{"formula": "Sr2CoSbO6", "sg": "C2/m", "xc": "r²SCAN+rVV10", "quadrupole coupling of ¹²¹Sb [mm/s]": 3.17}
{"formula": "rubidium tetrafluoroaluminate", "sg": "Pmmn", "xc": "r2SCAN", "lattice thermal conductivity in its best direction at 300 K by the Boltzmann equation in r2SCAN [W/(m K)]": 4.00}
{"formula": "Ba2Pt3Ge5", "sg": "Ibam", "case": "(101) slab", "xc": "r2SCAN", "surface energy [J/m²]": 0.73}
{"formula": "SrAlGeF", "sg": "P4/nmm", "case": "(101) surface", "xc": "r2SCAN", "surface energy [J/m²]": 0.74}
{"formula": "BiS2", "sg": "C2/m", "xc": "r²SCAN+rVV10", "net magnetic moment [μB per atom]": 0.00}
{"formula": "Li3BiS3", "sg": "R-3", "xc": "r2SCAN", "bulk modulus [GPa]": 41}
{"formula": "Ta2NiAs", "sg": "P2_1/m", "case": "(11-2) slab, spin-unpolarized", "xc": "r2SCAN", "work function [eV]": 4.38}
{"formula": "Ag3TaS4", "sg": "P-43m", "xc": "r2SCAN", "lattice thermal conductivity in its best direction at 300 K by the Boltzmann equation in r2SCAN [W/(m K)]": 2.18, "share of the lattice thermal conductivity in r2SCAN at 300 K that is left in grains of 50 nm [%]": 43.1}
{"formula": "Ca2RhPtP2", "sg": "Pmc2_1", "xc": "Ziman's formula (on r²SCAN's electron-phonon coupling, with PBEsol's spin-orbit correction)", "rise of the phonon-limited resistivity with temperature at 300 K [% per K]": 0.369}
{"formula": "NaCu3S3", "sg": "R-3", "xc": "r2SCAN", "formation energy [eV per atom]": -0.51}
{"formula": "Al2CO", "sg": "Pna21", "xc": "r²SCAN+rVV10", "volume [Å³ per atom]": 11.1}
{"formula": "Na13Cd3", "sg": "Amm2", "case": "(122) slab", "xc": "r²SCAN+rVV10", "surface energy [J/m²]": 0.32}
{"formula": "CuAsO4", "sg": "C2/c", "xc": "r²SCAN+rVV10", "density [g/cm³]": 4.31, "energy above competing phases [meV/atom]": 87, "cohesive energy [eV/atom]": 4.05}
{"formula": "gadolinium scandium oxide", "sg": "P6_3cm", "xc": "r2SCAN", "density [g/cm³]": 6.04, "energy above competing phases [meV/atom]": 29, "cohesive energy [eV/atom]": 7.09, "measured": "GdScO3 (perovskite, Pnma): density 6.638 g/cm³ (from unit-cell volume)"}
{"formula": "La4GeS3", "sg": "I4/mmm", "xc": "r2SCAN", "resistivity at 300 K of a square wire 8 nm wide in r2SCAN, with any correction for spin-orbit coupling [μΩ cm]": 44.4, "Drude lifetime of the electrons at 300 K in r2SCAN, with any correction for spin-orbit coupling [fs]": 13.4, "phonon-limited resistivity at 77 K by Ziman's formula in r2SCAN, with any correction for spin-orbit coupling [μΩ cm]": 3.96, "plasma energy in r2SCAN, with any correction for spin-orbit coupling [eV]": 3.84, "rise of the phonon-limited resistivity with temperature at 300 K in r2SCAN, with any correction for spin-orbit coupling [% per K]": 0.360, "ratio of the highest to the lowest resistivity by direction": 1.19}
{"formula": "CaNiSn3", "sg": "Cmmm", "xc": "r2SCAN", "density [g/cm³]": 6.30, "energy above competing phases [meV/atom]": -2, "cohesive energy [eV/atom]": 3.69, "states at Fermi level [per eV per atom]": 0.32}
{"formula": "CuAlSeS", "sg": "I212121", "xc": "HSE06", "theoretical band gap [eV]": 2.64}
{"formula": "TaSe5", "sg": "Cmcm", "xc": "r²SCAN+D4", "resistivity times mean free path [10⁻¹⁶ Ω m²]": 30.9, "resistivity times mean free path, along the best axis [10⁻¹⁶ Ω m²]": 19.9, "resistivity times mean free path, along the worst axis [10⁻¹⁶ Ω m²]": 627.2, "spin polarisation of the current, negative for the minority spin [%]": 0.00}
{"formula": "BaInSn", "sg": "P3m1", "xc": "r2SCAN", "shear modulus [GPa]": 25, "Young's modulus [GPa]": 61}
{"formula": "Al4Sb3As", "sg": "I-42m", "xc": "r²SCAN+rVV10", "formation energy [eV per atom]": -0.31}
{"formula": "GdOCl", "sg": "P4/nmm", "xc": "HSE06", "theoretical least direct gap [eV]": 6.15}
{"formula": "SrAg3", "sg": "Pnma", "xc": "r2SCAN", "theoretical band gap [eV]": 0.00}
{"formula": "YNi4Ge2", "sg": "P4_2/mnm", "case": "(211) slab, spin-unpolarized", "xc": "r2SCAN", "work function [eV]": 4.19}
{"formula": "Sr4MnTi3O12", "sg": "Im-3m", "xc": "r²SCAN+U", "density [g/cm³]": 5.26, "energy above competing phases [meV/atom]": 3}